Computed values

At the DFT-LDA level, a sheet of CaBiS2F in P4/nmm (2 layers) shows a theoretical smallest direct gap of 0.472 eV.
According to r2SCAN meta-GGA, the (11-20) InGaNSb surface in R3m (3.9 Å thin film) has a theoretical smallest direct gap of 1.878 eV.
At the HSE06 hybrid DFT level, the (11-20) surface of CaCd2As2 in P-3m1 (4.4 Å film) shows a theoretical smallest direct gap of 1.701 eV.
At the DFT (PBE) level, the (010) titanium dioxide-II surface (5.5 Å thin film) shows a theoretical smallest direct gap of 2.794 eV. As measured, bulk TiO2 (anatase, I41/amd) has a smallest direct gap of 3.5 eV.